Simulation summary

- amorphous InGaZnO4 of low density (5.24 g/cm³), In atom (bonded to 5 O; 3.39 Å from the defect) at an O vacancy holding two H (charge 0; as two H on metals; the missing O was bonded to 2 Ga and 1 Zn; nearest metals Ga at 1.9 Å, Zn at 2.1 Å, Ga at 2.2 Å, In at 3.4 Å and Ga at 3.7 Å): LAK on r2SCAN geometries (remark: such values missed their lab check, which had only other elements; a learned potential made the glass) quadrupole coupling C_Q of ¹¹⁵In -267 MHz